DFT results

Co3Hf2In2Ir [Pn-3m], u: 6.1, double counting: fixed, bands: r2scan, kelvin: 600 by r2SCAN+DMFT at 600 K with U = 6.1 eV and a fixed double counting → magnetic-ion character at the poorer band edge in DMFT, set to 0 if gapless or if a wide band determines the gap 0.00 %